Formula, Space group, Theory, Calculated band gap [eV]
Ca2MnTaO6, P21/m, HSE, 2.6
Na2BaSi4, Ima2, HSE, 1.5
Bi6Ti3WO18, P1, HSE, 3.5
CsCdP, P63/mmc, HSE, 1.1
Y2Pt3Al5, Ibam, r²SCAN, 0.0
CaNbO4, Imma, HSE, 3.0
MgCdTe2, P-4m2, r2SCANh, 2.5
NbSi31, Cm, HSE, 0.8